Simulation summary

At the r2SCAN+rVV10 level, Fe3Si(110) on top of CrN(100) shows a shortest nearest-neighbor distance across the interface of 1.96 Å and an interfacial dipole of 0.92 eV.
According to r2SCAN+rVV10, ScSi(010) on top of tetragonal BaTiO3(110) has a shortest nearest-neighbor distance across the interface of 1.96 Å and an interfacial dipole of -0.93 eV.